r²SCAN gives Tl$_{2}$In$_{2}$Te$_{3}$ (R$\bar{3}$m) (element: Te) a mean Te 3d5/2 core-level shift due to screening of 0.59 eV.
r²SCAN predicts that BiTe$_{3}$ (R$\bar{3}$m) (element: Te) has a mean Te 3d5/2 core-level shift due to screening of 0.21 eV.
r²SCAN predicts that SbTe$_{3}$ (R$\bar{3}$m) (element: Te) has a mean Te 3d5/2 core-level shift due to screening of 0.19 eV.
r²SCAN predicts that Pt$_{2}$ScTe$_{6}$ (P$\bar{3}$m1) (element: Te) has a mean Te 3d5/2 core-level shift due to screening of 0.24 eV.
r²SCAN gives Rb$_{2}$Na$_{2}$Au$_{2}$Te$_{5}$ (Imm2) (element: Te) a mean Te 3d5/2 core-level shift due to screening of 0.58 eV.
r²SCAN gives Al$_{2}$ZrTe$_{4}$Br$_{2}$ (P$\bar{3}$m1) (element: Te) a mean Te 3d5/2 core-level shift due to screening of 0.97 eV.
r²SCAN gives TlTe (I4/mcm) (element: Te) a mean Te 3d5/2 core-level shift due to screening of 0.20 eV.
r²SCAN predicts that Pb$_{5}$Al$_{2}$Te$_{8}$ (P$\bar{3}$m1) (element: Te) has a mean Te 3d5/2 core-level shift due to screening of 0.61 eV.